{"compound": "Nb2Ni", "space_group": "P4/nmm", "system": "on the lattice of Nb2Pd", "method": "vdW-DF2", "density of states within about 0.2 eV of the Fermi level [states/eV per atom]": 1.069}
{"compound": "Sr3Cr2O8", "space_group": "R-3m", "method": "r²SCAN", "density of states within about 0.4 eV of the Fermi level [states/eV per atom]": 0.381, "spin polarisation near the Fermi level [%]": 100, "largest spin moment on one atom [μB]": 1.002}
{"compound": "CsHgInCl6", "space_group": "P312", "method": "evGW@r2SCAN", "calculated smallest direct gap [eV]": 6.122}
{"compound": "Mg2Fe2Ge2N", "space_group": "C2/m", "system": "+1% biaxial strain in the (010) plane", "method": "PBEsol", "density of states within about 0.2 eV of the Fermi level [states/eV per atom]": 0.523}